| compound | space group | system | theory | remark | result |
|---|---|---|---|---|---|
| C_Si near the SiO₂/4H-SiC polar-face interfaces (model 3) | - | z = 3.2 Å on the 4H-SiC side of interface 1 (Si-face (0001) 4H-SiC against SiO₂), bonded to 4 C atoms | TASK | one site in one model; shallow levels aren't counted | favored charge state with the Fermi energy at the 4H-SiC VBM 0.00 e; stable defect charge in the n-type limit (E_F = E_CBM) of 4H-SiC -1 e |
| baddeleyite-type hafnium oxide | - | complex formed by a substitutional scandium impurity at the hafnium site and a vacant oxygen site, charge +2, spin 1/2, on the O site with 3 Hf at a mean 2.08 Å, about C1 symmetry, nucleus: Sc with 6 O at 2.04 to 2.17 Å, part of the defect, 2.17 Å from the atom with the most spin | DD-PBE0 on HSE06 geometries | transition-metal guests' couplings missed their lab check | isotropic ⁴⁵Sc hyperfine coupling constant A_iso -12.3 MHz; anisotropic hyperfine constant b of ⁴⁵Sc (A∥ = a + 2b) 1.68 MHz |
| gallium arsenide (GaAs) | - | cobalt in an interstitial position, charge +1, spin 1, about Td symmetry, nucleus: Ga with 4 As at 2.45 to 2.46 Å, 8.39 Å from the atom with the most spin, mean of 24 alike | r²SCAN on HSE06 geometries | the isotropic part lacks core polarization; in a test radical the isotropic part was over 25% off the all-electron value | Fermi contact term for ⁶⁹Ga 1.28 MHz; ⁶⁹Ga anisotropic hyperfine parameter b (A∥ = a + 2b) 0.10 MHz |
| alpha-quartz silica | P3₂21 | complex formed by a substitutional hafnium impurity at the silicon site and lithium in an interstitial position, charge 0, spin 1/2, about C2 symmetry, nucleus: Si with 4 O at 1.60 to 1.63 Å, 3.17 Å from the atom with the most spin, mean of 2 alike | DD-PBE0 on HSE06 geometries | this charge is never the stable one | spin density integrated over the atom's Voronoi cell 0.004 electrons |
| cobalt (Co) | Fm-3m | bromine diffusing interstitially, ferromagnetic, on the way Br takes a site of Co and pushes that atom out, at the highest saddle for diffusion in three dimensions, Br next to 12 Co, host Co displaced off the lattice sites | RPBE | - | shortest bromine-cobalt distance 2.36 Å; Br–vacancy distance (vacancy on the nearest ideal Co site) 0.28 Å |
| a-InGaO (In:Ga = 1:2) | - | In atom (bonded to 5 O; to 6 O without the defect; 2.77 Å from the defect) at an O vacancy (charge 0; the missing O was bonded to 3 In and 1 Ga; nearest metals Ga at 1.8 Å, In at 2.0 Å, In at 2.0 Å, In at 2.8 Å and In at 3.6 Å) | r²SCAN | not checked against measurements; a learned potential made the glass; with the core hole its sign may differ | initial-state In 1s core-level binding energy shift relative to the In average in the defect-free film 0.20 eV; initial-state contribution to the In 1s binding energy shift, referenced to the same atom with no defect present -0.06 eV |
| the reaction Ir(acac)3* + O* → Ir(acac)2* + CH3C(O)2CHC(CH3)O* on Ir(100) | - | acac: acetylacetonate | harmonic transition-state theory on r²SCAN+rVV10//rev-vdW-DF2 | the same calculation in rev-vdW-DF2 missed its lab check on barriers; the saddle is only one stage's, and another may be higher; DFT didn't follow the whole path | log₁₀(k_1/s⁻¹), forward step, per site with θ = 1 for each adsorbed reactant, T = 200 °C -3.0; log₁₀(k_1/s⁻¹), forward step, per site with θ = 1 for each adsorbed reactant, T = 300 °C -0.1; log₁₀(k_1/s⁻¹), forward step, per site with θ = 1 for each adsorbed reactant, T = 400 °C 1.9; log10 of the reverse reaction rate per site in s⁻¹ at unit coverages and 300 °C -19.1 |
| one additional C atom incorporated in an amorphous Ta₅₀C₂₅N₂₅ matrix | - | one cell, deepest site, nearby atoms: Ta (2.07, 2.28, 2.31, 2.35, 2.44 Å), ZPE omitted | RPBE on rescaled r²SCAN geometries | not checked against measurements; a most stable site has a host atom moved to another place, and a lower one may have been missed; a learned potential made the glass | heat of solution per atom at the most favorable site, relative to diamond -0.09 eV |
| a-InZnO (In:Zn = 1:2) | - | Zn atom (neighbours O at 1.88, 1.98 and 2.01 Å; H at 1.68 Å; nearest metal Zn at 2.88 Å; 1.68 Å from the defect) at an O vacancy with two H 4.1 and 4.2 Å away (charge 0; as two H on metals; the missing O was bonded to 4 In; the metals nearest to the vacant site are In at 2.3 Å, In at 2.6 Å, In at 2.6 Å, In at 2.8 Å and Zn at 3.0 Å) | r²SCAN ΔSCF | not checked against measurements; a learned potential made the glass | core-electron binding energy shift ΔCEBE of Zn 2p from the Zn mean in the defect-free film 0.03 eV |
| a-InZnO (In:Zn = 2:1) | - | Zn atom (bonded to 5 O at 1.91 to 2.36 Å), pristine, quenched model 8 | r²SCAN with semicore states | such values missed their lab check; a learned potential made the glass | C_Q(⁶⁷Zn) -23.7 MHz |
| silicon (Si) | - | complex formed by a substitutional platinum atom and a substitutional sulfur atom, charge -1, spin 1/2, about Cs symmetry, nucleus: Si with 4 Si at 2.36 to 2.37 Å, 3.83 Å from the atom with the most spin, mean of 2 alike | HSE06 | this charge is never the stable one; the isotropic part lacks core polarization | ²⁹Si isotropic hyperfine coupling constant -42.3 MHz; anisotropic part b of the silicon-29 hyperfine interaction (where A∥ = a + 2b) -3.92 MHz |
| transition state of the gas-phase ligand exchange Pt(CH2CHCH2)2 + SiH3N(CH3)2 → Pt(CH2CHCH2)(N(CH3)2) + SiH3CH2CHCH2 | - | step 2 of the 2-step path with 2S+1 = 1 | ωB97X-D3(BJ) | - | abs(ν_imag) 68 1/cm; net charge of the first reactant fragment from Hirshfeld population analysis 0.15 e |
| Zr(CH₃C(CH₂)CH₃)Br₃* ⟶ ZrBr₃* + CH₃C(CH₂)CH₃* over the Al termination of D023-type ZrAl₃(110) | - | - | harmonic transition-state theory on r²SCAN+rVV10//rev-vdW-DF2 | the same calculation in rev-vdW-DF2 missed its lab check on barriers; close to its periodic image, so may depend on the cell's size | log10 k_f(200 °C) in s⁻¹ 0.5; log10 k_f(300 °C) in s⁻¹ 2.8; log10 k_f(400 °C) in s⁻¹ 4.4; log10 of the reverse reaction rate per site in s⁻¹ at unit coverages and 300 °C 7.0 |
| amorphous In₂O₃ | - | In atom (bonded to 6 O; 3.70 Å from the defect) at an O vacancy holding one H (charge +1; as H on metal; the missing O was bonded to 4 In; nearest metals In at 2.3 Å, In at 2.4 Å, In at 2.5 Å, In at 2.6 Å and In at 3.5 Å) | HSE06 on r²SCAN geometries | such values missed their lab check, which had only other elements; a learned potential made the glass | ¹¹⁵In nuclear quadrupole coupling constant (C_Q) -210 MHz |
| YPtGe₂ (yttrium platinum germanide) | Immm | r2SCAN-relaxed structure, a < b < c | HSE06 + Boltzmann transport with a constant relaxation time | the same calculation in r2SCAN missed its lab check on Hall coefficients for a constant mean free path; so anisotropic that a polycrystal's value can lie far from the mean | ordinary Hall coefficient R_0 at 295 K in a weak field parallel to a (negative for electron-like carriers) 11.7 ×10⁻¹⁰ m³/C; normal Hall coefficient at 295 K (low field along b, negative for n-type conduction) 3.33 ×10⁻¹⁰ m³/C; ordinary Hall coefficient R_0 in the low-field limit (T = 295 K, H ∥ c, negative for electrons) 7.55 ×10⁻¹⁰ m³/C; ordinary Hall effect (OHE) coefficient averaged over orientations at 295 K (weak field, negative for electrons) 7.51 ×10⁻¹⁰ m³/C |
| initially bare (110) surface of rutile GeO₂ after exchanging 0.9 oxygen atoms per square nanometer for 2 chlorine atoms apiece | - | reaction O(surface) + Cl2(g) → 2 Cl(surface) + 1/2 O2(g), simulation cell with a 1.07 nm² cross-section parallel to the surface | r²SCAN+rVV10 | not checked against measurements; sensitive to the slab's thickness | average ΔE of reaction over the coverage range from zero to the present coverage -0.70 eV |
| uncoated beta-Mo₂N(001) | - | ordered monolayer of the carboxylic acid C5H10O2 (R-COOH → RCOO* + ½ H2, R = butyl) | optB88-vdW on rev-vdW-DF2 geometries | this kind of calculation missed its lab check; r2SCAN+rVV10's magnetism here may be an artefact | preferred areal density based on per-molecule energy (3.69 versus 5.54) 3.69 molecules/nm² |
| fluorinated monoclinic ZrO2(-111), with 18.0 F per nm² | - | reaction Zr(OCH3)3* + F* + Si(CH3)3(OCH3)(g) → Zr(OCH3)4* + SiF(CH3)3(g) at a top Zr atom (originally bonded to 6 F; already out on the surface, 6.4 Å from its lattice site), in a rebuilt form of the surface, 1.33 nm² cell | rev-vdW-DF2//r²SCAN+rVV10 | not checked against measurements; includes a rearrangement of the surface; the surface has many rebuilt forms, and lower ones may exist; the surface is metastable, as it has a lower form | ligand uptake energy (negative = exothermic) -0.50 eV |
| wurtzite AlN | P63mc | interstitial Al, charge 0, Cs symmetry | r²SCAN | - | shortest defect bond length d_Al-N from a single-k-point calculation in the 72-site supercell 1.853 Å; total spin magnetic moment 1 Bohr magnetons |
| additional ruthenium atom in the amorphous GeO₂ matrix | - | net charge +2, mean of per-cell minimum-energy sites | r²SCAN | this method missed its lab check; a learned potential made the glass | distance between Ru and the closest atom 2.10 Å |
| a-InGaO (In:Ga = 1:5) | - | O atom (bonded to 1 In and 2 Ga; 3.85 Å from the defect) at an O vacancy holding one H (charge -1; as H on metal; the missing O was bonded to 4 Ga; nearest metals Ga at 1.4 Å, Ga at 1.8 Å, Ga at 2.3 Å, Ga at 2.5 Å and Ga at 3.3 Å) | r²SCAN | not checked against measurements; a learned potential made the glass; it may ionize in a larger cell; metals trap two of the electrons, and in HSE06 such forms are almost never as stable as charge +1; without the cell's charged background, about 0.2 eV higher per unit of positive charge; with the core hole its sign may differ | initial-state O 1s core-level binding energy shift relative to the O average in the defect-free film 0.57 eV; initial-state contribution to the O 1s binding energy shift, referenced to the same atom with no defect present -0.10 eV |
| splitting of Al acetylacetonate, Al(acac)*, into Al* and acac* on Al/Ru-terminated RuAl(110) | - | acac: acetylacetonate | RPBE//rev-vdW-DF2 | a much lower path may exist; DFT didn't follow the whole path | energy barrier for the surface reaction from the adsorbed initial state 2.36 eV |
| iridium monosilicide (IrSi) | Pnma | free-standing 1.25 nm thick (101) film, slab of 18 atomic layers cleaved to leave Ir 0.21 Å above the underlying Si plane on each face | r²SCAN | magnetic here, unlike the bulk, perhaps spuriously; functionals differ widely on its moments | highest atom-resolved magnetic moment 0.16 Bohr magnetons; minimum local magnetic moment (negative if antiparallel to the largest) -0.01 Bohr magnetons; summed site magnetic moments Σm_i per 24-atom cell 0.40 Bohr magnetons |
| molybdenum monocarbide (MoC) | P-6m2 | dissolved Os, chemical-potential range limited by precipitation of the pure elements or by vacancies forming spontaneously, without other compounds as competing phases | optB86b-vdW on r²SCAN geometries | the same calculation in r2SCAN missed its lab check | Q (V_Mo mechanism, equilibrium, Mo-rich, from the most stable site) 9.24 eV; equilibrium E_a for Mo-vacancy-assisted diffusion from the ground-state site, C-rich 8.79 eV |